Within DFT-HSE06, a (10-11)-oriented surface of Zr3O2 (space group R-3c, no. 167) (13.8 Å film) is found to have an electronic density of states near the Fermi level (within about 0.2 eV) of 0.337 states/eV per atom.
Pt5Ag4 (space group I4/mmm, no. 139) was studied in DFT-HSE06, where its electronic density of states near the Fermi level (within about 0.2 eV) equals 0.344 states/eV per atom.